tetragonal MnFeSe2 (#115)
functional: DFT (r2SCAN)
density of states within about 0.2 eV of the Fermi level: 0.431 states/eV per atom
mean Fermi velocity: 3.982 10⁵ m/s
spin polarisation near the Fermi level: 10.92 %
largest spin moment on one atom: 2.694 μB

orthorhombic WMoSiN (#25)
functional: DFT (PBE)
density of states within about 0.2 eV of the Fermi level: 0.422 states/eV per atom
mean Fermi velocity: 3.690 10⁵ m/s
shear modulus (Hill average): 96.43 GPa
Young's modulus (Hill average): 256.5 GPa
Poisson's ratio (Hill average): 0.330
longitudinal speed of sound in a polycrystal: 6.071 km/s

monoclinic Ga2Al3 (#12), -3.6% isotropic strain within the (001) plane
functional: DFT (r2SCAN)
density of states within about 0.2 eV of the Fermi level: 0.388 states/eV per atom

tetragonal BiRuO3 (#99)
functional: DFT (LDA)
density of states within about 0.2 eV of the Fermi level: 0.527 states/eV per atom

zinc blende NbN (#216)
functional: DFT (PBEsol)
density of states within about 0.2 eV of the Fermi level: 0.668 states/eV per atom
energy relative to the rocksalt structure: 330.6 meV/atom

A15 Mo3Ga
functional: DFT (LDA)
density of states within about 0.2 eV of the Fermi level: 0.459 states/eV per atom

alpha-SnO, -0.75% isotropic strain within the (001) plane
functional: DFT (LDA)
density of states within about 0.2 eV of the Fermi level: 0.039 states/eV per atom
energy relative to the unstrained cell: 1.078 meV/atom
mean in-plane stress, positive in tension: -1.361 GPa

SnHgSeTe (Pm), +0.8% biaxial strain in the (100) plane
functional: DFT (r2SCAN)
remark: doubtful: the k-mesh, or the interpolation on it, may be too coarse
density of states within about 0.2 eV of the Fermi level: 0.394 states/eV per atom

WC-type MoN (P-6m2)
functional: RPBE
density of states within about 0.2 eV of the Fermi level: 0.572 states/eV per atom
mean Fermi velocity: 6.022 10⁵ m/s

CuPt-ordered In2AsSb (#160)
functional: DFT (PBEsol)
remark: doubtful
density of states within about 0.2 eV of the Fermi level: 0.035 states/eV per atom

cubic Zn2SmNd (#225)
functional: DFT (PBEsol)
density of states within about 0.2 eV of the Fermi level: 3.853 states/eV per atom
mean Fermi velocity: 0.865 10⁵ m/s
spin polarisation near the Fermi level: 84.77 %
largest spin moment on one atom: 5.670 μB

TiAl (P4/nmm), -0.5% uniaxial strain along [100]
functional: DFT (LDA)
density of states within about 0.2 eV of the Fermi level: 0.956 states/eV per atom
mean Fermi velocity: 2.490 10⁵ m/s